Calculated properties

1. amorphous As2Se3, one Ar atom, at one cell's bottleneck, in a ring of 6 As and 5 Se atoms, centred 2.1 Å from the nearest atom of the undisturbed glass, closest contact Ar to As 3.09 Å: r²SCAN+rVV10 (remark: not checked against measurements; a learned potential made the glass; the top is approximate, as no saddle converged) permeation-barrier zero-point correction ΔE_ZPE 0.02 eV